Calculated properties

Q: What does vdW-DF2 give for Rh₂BiSbS₂ [P2₁, monoclinic] ((4+4) SL) (remark: doubtful)?
A: The average electron effective mass is 1.77 m₀.

Q: What does DFT-HSE06 give for β-cristobalite silica [I4̄2d, tetragonal]?
A: The average electron effective mass is 0.56 m₀.
Experiment gives SiO2 (amorphous) an electron mass of 0.5 m_e (film, tunnelling effective mass, thermally grown thin oxide, Fowler-Nordheim tunnelling).

Task: estimate the DFT-PBEsol result for T-yttrium tantalate.
Answer: average electron effective mass 1.78 m₀

Q: What does HSE06+D3 give for HfTiS4 [P-3m1] (2 + 2 superlattice)?
A: The average electron effective mass is 0.85 m₀.

Task: estimate the DFT-PBEsol result for In3GaTeSeS2 [Pm] (2 + 2 superlattice).
Answer: average electron effective mass 0.47 m₀

Q: What does DFT-HSE06 give for SiGeO₄ [P222₁, orthorhombic] ((4+4) SL)?
A: The average electron effective mass is 0.76 m₀.

Q: What does rev-vdW-DF2 give for Mo₃WTe₄Se₄ [Pm, monoclinic]?
A: The average electron effective mass is 0.49 m₀.

Q: What does DFT-r2SCAN give for AgCuAl2Se2Te2 [C2]?
A: The average electron effective mass is 0.16 m₀.